Computed values

| Compound | System | Theory | Remark | Result |
|---|---|---|---|---|
| the reaction SiCl* + H* → HCl* + Si* on Rh(211) | - | rev-vdW-DF2 | this method missed its lab check; a lower path, on which other bonds change too, may exist; the path's real top is probably higher; probably too high; only an estimate, as no saddle converged; a reactant or product has no intact minimum | activation energy E$_a$ (reference: reactants adsorbed separately) 2.85 eV |
| reaction Mo(acac)3* + O* → Mo(CH3C(O)CC(CH3)O)(acac)2* + OH* on Mo(110) precovered with 6.8 O per nm² | 1.75 nm² cell, acac: acetylacetonate | RPBE//rev-vdW-DF2 | close to its periodic image, so may depend on the cell's size | activation energy E$_a$ (reference: reactants adsorbed separately) 1.95 eV |
| reaction Si3H8* + Cl* → SiH3SiH2SiH2* + HCl* on Si-terminated PtSi(011) (axes b < a < c) precovered with 6.3 Cl per nm² | periodic surface cell of 1.58 square nanometres | rev-vdW-DF2 | this method missed its lab check on clean surfaces' barriers; the layer rearranges into a higher form than its reference, and a lower one may exist | activation energy E$_a$ (reference: reactants adsorbed separately) 1.53 eV |
| the reaction Ti(CH3)Cl3* + Si* → Ti(CH3)Cl2* + SiCl* on Si/Ti-terminated Ti5Si3(0001) | - | optB88-vdW//rev-vdW-DF2 | the same calculation in rev-vdW-DF2 missed its lab check; the program warned about an electronic state; the barrier may be too low, as DFT didn't follow the whole path | activation energy E$_a$ (reference: reactants adsorbed separately) 0.85 eV |
| reaction Ir(cod)(Cp)* + H* → Ir(cod)* + CpH* on Ir(211) | cod: 1,5-cyclooctadiene | rev-vdW-DF2 | this method missed its lab check; an adsorbate's ring lies on the surface, and has nearly left its metal; the saddle is only one stage's, and another may be higher; the barrier may be far too high, as the path may not begin at the reactant's lowest pose; DFT didn't follow the whole path | activation energy E$_a$ (reference: reactants adsorbed separately) 2.89 eV |
| reaction Ru(Cp)* + H* → Ru* + CpH* on Al-terminated RuAl(100) | - | rev-vdW-DF2 | this method missed its lab check; the saddle is only one stage's, and another may be higher; DFT didn't follow the whole path; the saddle is mainly another motion than the bond's breaking | activation energy E$_a$ (reference: reactants adsorbed separately) 2.37 eV |
| reaction NiCp2* + H* → Ni(Cp)* + CpH* on Ni(111) | - | optB88-vdW//rev-vdW-DF2 | the same calculation in rev-vdW-DF2 missed its lab check; the path may rise further; only an estimate, as no saddle converged | activation energy E$_a$ (reference: reactants adsorbed separately) 0.73 eV |
| the reaction Ru(dmbd)(CO)3* + O* → Ru(CH3C(CH2)C(CH2)CH2)(CO)3* + OH* on Ru(10-15) precovered with 5.9 O per nm² | 1.69 nm² cell, dmbd: 2,3-dimethylbutadiene | rev-vdW-DF2 | this method missed its lab check on clean surfaces' barriers; the search may have missed a lower arrangement of the layer | activation energy E$_a$ (reference: reactants adsorbed separately) 1.53 eV |
| Ni(CH$_2$CHCH$_2$)$_2$* + H* -> Ni(CH$_2$CHCH$_2$)* + CH$_3$CHCH$_2$* on Ni/Si-terminated NiSi(111), H precoverage 2.6 per nm² | periodic surface cell of 1.16 square nanometres | optB88-vdW//rev-vdW-DF2 | the same calculation in rev-vdW-DF2 missed its lab check on clean surfaces' barriers; the layer rearranges into a higher form than its reference, and a lower one may exist | activation energy E$_a$ (reference: reactants adsorbed separately) 0.63 eV; transition-state destabilization relative to the clean surface, both energies referenced to the gas (positive = less stable) 0.37 eV |
| the reaction HI* + O* → OH* + I* on Al/Cu-terminated θ-CuAl2(101) | - | optB88-vdW//rev-vdW-DF2 | the same calculation in rev-vdW-DF2 missed its lab check | activation energy E$_a$ (reference: reactants adsorbed separately) 0.14 eV |
| reaction ZrCp2Cl2* + AlI3* → ZrCp2Cl* + AlClI3* on Al-terminated D023-ZrAl3(110) | - | optB88-vdW//rev-vdW-DF2 | the same calculation in rev-vdW-DF2 missed its lab check; a lower minimum lies just before the saddle; only an estimate, as no saddle converged; further bonds break past the saddle; the top lies below the separated reactants or products | activation energy E$_a$ (reference: reactants adsorbed separately) 0.45 eV |
| reaction Ti(N(CH3)2)2(NH2)Cl* + H* → Ti(N(CH3)2)2(NH2)* + HCl* on N/Ti-terminated TiN(100) | - | rev-vdW-DF2 | this method missed its lab check; the saddle is only one stage's, and another may be higher; freeing the products takes more than this barrier; DFT didn't follow the whole path; a reactant or product has no intact minimum | activation energy E$_a$ (reference: reactants adsorbed separately) 2.37 eV |
| the reaction Hf(NH)F2* + H* → Hf(NH)F* + HF* on Hf/N-terminated HfN(100) | - | rev-vdW-DF2 | this method missed its lab check; freeing the products takes more than this barrier; a lower minimum lies just before the saddle; a reactant or product has no intact minimum | activation energy E$_a$ (reference: reactants adsorbed separately) 2.69 eV |
| NH$_3$* + O* → NH$_2$* + OH* on the Si-terminated (021) surface of ZrSi$_2$, indexed with axes c < a < b | - | RPBE//rev-vdW-DF2 | - | activation energy E$_a$ (reference: reactants adsorbed separately) 0.57 eV |
| the reaction Al(CH3)3* + CuCl* → Al(CH3)3Cl* + Cu* on Al/Cu-terminated η2-CuAl(001) (axes b < c < a) | - | optB88-vdW//rev-vdW-DF2 | the same calculation in rev-vdW-DF2 missed its lab check; only an estimate, as no saddle converged; further bonds break past the saddle | activation energy E$_a$ (reference: reactants adsorbed separately) 0.60 eV |
| MoCl$_5$* + SiH$_3$* → MoCl$_4$* + SiH$_3$Cl* over the Mo/Si-terminated (110) surface of the tetragonal polymorph of MoSi$_2$ | - | RPBE//rev-vdW-DF2 | - | activation energy E$_a$ (reference: reactants adsorbed separately) 0.66 eV |